First-principles data

Q: What does hybrid DFT (HSE06) give for Ba2SrUO6 (space group R-3)?
A: The theoretical band gap is 4.21 eV.

Q: What does r²SCAN+rVV10 give for the sodium thallium fluoride Na₅TlF₈ (space group I-4)?
A: The theoretical band gap is 3.92 eV.

Task: estimate the hybrid DFT (HSE06) result for cubic ruthenium tetraoxide.
Answer: theoretical band gap 3.56 eV

Q: What does r²SCAN+rVV10 give for calcium triphosphide (CaP₃) (space group C2/m)?
A: The theoretical band gap is 0.00 eV.